Calculated properties

At the transition-state theory on rev-vdW-DF2//r2SCAN+rVV10 (no better than guessing on published processes) level, the initial uptake of tetrakis(dimethylamido)hafnium after the inhibitor aniline (100 Pa; a layer with a one-molecule gap in each cell wherever it stays) on bare W(110) vs. a-Ta<sub>2</sub>O<sub>5</sub> (4.7 OH/nm²) (P<sub>prec</sub> = 10 Pa) (remark: this method missed its lab check on sticking probabilities; first steps on ideal surfaces, not a film's selectivity; one patch of a glass that a learned potential made; the slab has a lower form; this approach missed its lab check on selectivity; uptake on Ta2O5 is rough; uptake on W(110) may be too high) shows a log10 of the relative uptake rate on W(110) versus Ta<sub>2</sub>O<sub>5</sub> at 150 °C of 7.7, a log10 of the relative uptake rate on W(110) versus Ta<sub>2</sub>O<sub>5</sub> at 250 °C of 8.3 and a log10 of the relative uptake rate on W(110) versus Ta<sub>2</sub>O<sub>5</sub> at 350 °C of 8.7. At the CCSD(T)//ωB97X-D3(BJ) level, the gas-phase dissociative ionization e⁻ + PbI2 → PbI + I⁺ + 2 e⁻ (remark: not checked against measurements) shows a minimum energy thermochemically required for the reaction at 0 K of 12.49 eV.